According to PBEsol, Cu3Au-type ScPt$_{3}$ (+4.5% axial strain in the [001] direction) has a crystal density of 16.67 g/cm^3, an average distance from each atom to its closest neighbor of 2.757 Å, a smallest first-neighbour distance of platinum of 2.757 Å, a longest Pt bond length in the first coordination shell of 2.840 Å and a mean lateral strain ε$_{lat}$ of -1.365 %.